DFT results

Q: What does r²SCAN give for InAlGa2O6 [P1]?
A: The calculated largest E$_{g}$ near the Fermi energy is 2.701 eV and the calculated energy separation between the highest filled and lowest empty states is 2.701 eV.

Task: estimate the GGA-PBE result for $\mathrm{v_{Hf}}^{0}$ in monoclinic hafnium oxide [P2$_{1}$/c, #14] (supercell of 24 atoms) (remark: doubtful: the moment doesn't fit the electron count, so bands are partly filled on this k-mesh).
Answer: M$_{tot}$ per cell 2.134 Bohr magnetons and highest spin magnetic moment among all atomic sites 0.669 Bohr magnetons

Task: estimate the PET-OMat-S (machine-learned potential) result for Ta$_{8}$Co$_{3}$Ni [P422, #89].
Answer: arithmetic mean of the Voigt and Reuss shear moduli 68.28 GPa, Hill Young's modulus E$_{H}$ 184.8 GPa, ω$_{max}$(Γ) of the simulation cell 316.9 cm⁻¹, mixing enthalpy with respect to I4/mcm Ta$_{2}$Co and I4/mcm Ta$_{2}$Ni -0.545 meV/atom, ν$_{VRH}$ 0.353 and longitudinal wave velocity of the polycrystalline aggregate 4.485 km/s

Task: estimate the GGA-PBEsol result for a free-standing 2D crystal of HfPtS$_{4}$.
Answer: calculated E$_{g}$ 0.79 eV

Task: estimate the GGA-PBE result for a free-standing 2D crystal of ordered In$_{2}$Te$_{2.5}$S$_{0.5}$ (remark: doubtful: the cell and its end members may not have kept one structure).
Answer: ΔE$_{mix}$ vs. isostructural 2D In$_{2}$S$_{3}$ and 2D In$_{2}$Te$_{3}$ 41.32 meV/atom

Task: estimate the GGA-PBE result for Co substituting for Ti in O3-NaTiO2 [R-3m] (1 in 7).
Answer: average DOS within approximately ±0.4 eV of the Fermi level 0.307 states/eV per atom

Task: estimate the GGA-PBEsol result for an ω-zirconium(0001) slab [P6/mmm, #191] (slab thickness = 14.5 Å).
Answer: average DOS within approximately ±0.2 eV of the Fermi level 1.202 states/eV per atom

Task: estimate the LAK result for $\mathrm{H_{i}}^{0}$ in rock-salt titanium nitride [Fm$\bar{3}$m, #225] (supercell of 32 atoms).
Answer: average DOS within approximately ±0.4 eV of the Fermi level 0.393 states/eV per atom